Formula, Symmetry, Theory, Result
Ba6Ni5O15, R32, r²SCAN+U, density 6.21 g/cm³; energy above competing phases -4 meV/atom
ScNbO₃, #59, r²SCAN, density 5.42 g/cm³; energy above competing phases 17 meV/atom; cohesive energy 7.03 eV/atom
Sr₃Y₂Si₃, #62, r²SCAN, density 3.69 g/cm³; energy above competing phases 169 meV/atom; cohesive energy 3.91 eV/atom; states at Fermi level 0.04 per eV per atom
Rb₃Na₂SiP₃, #62, LAK, density 2.63 g/cm³